First-principles data

[PBE+D3(BJ)] orthorhombic Sb2Se3 [Pnma]: directional harmonic mean hole mass ⟨1/mh*⟩⁻¹ = 0.410 mₑ
[GGA-PBEsol] tetragonal ordered MgTe0.25S0.25Se0.5 [I-42m]: directional harmonic mean hole mass ⟨1/mh*⟩⁻¹ = 0.594 mₑ, modulus of rigidity (Hill average) = 14.73 GPa, VRH-averaged elastic modulus E = 40.01 GPa, highest phonon frequency at q = 0 for the cell used in the calculation = 323.7 1/cm, E_mix (ref. Mg2SSe and Mg2TeSe, both P-4m2) = 0.865 meV/atom, Poisson's ratio (Voigt–Reuss–Hill average) = 0.358
[r2SCAN meta-GGA] monoclinic MgSrO4 [P21/c]: directional harmonic mean hole mass ⟨1/mh*⟩⁻¹ = 2.492 mₑ
[r2SCAN+rVV10] cubic CdCaY4Se8 [F-43m]: directional harmonic mean hole mass ⟨1/mh*⟩⁻¹ = 0.566 mₑ